Computed values

We ran HSE06 ΔSCF on r²SCAN+rVV10 geometries on a C atom (bonded to 2 H, N and C) of intact adsorbed (3-dimethylaminopropyl)dimethylindium on bare amorphous InGaZnO4 (coverage 0.86 per nm²) (remark: not checked against measurements; one small patch, and a learned potential made the glass; partly dissociated, with a bond stretched by over 18%; at best metastable, as a reacted form is lower) and found that its core-level C 1s binding-energy shift (relative to C bonded to 2 H, N and C in gaseous InMe2(dmp)) is 0.95 eV.
When the dissociation of Al(N(CH$_3$)$_2$)(CH$_3$O)* into Al(CH$_3$O)* and N(CH$_3$)$_2$* on Al-terminated Al$_3$Ta(110) is calculated with rev-vdW-DF2 (remark: this method missed its lab check), the activation barrier from the adsorbed reactant is 1.05 eV.